Simulation summary

When one Se atom on free-standing graphene with a trivacancy is calculated with rev-vdW-DF2 on r²SCAN+rVV10 geometries (remark: r2SCAN+rVV10 missed the one such barrier measured; bonds of the sheet break open; partly strain, at r2SCAN+rVV10's lattice constant), the relative energy ΔE at the permeation TS (vs. free atom) is -3.93 eV.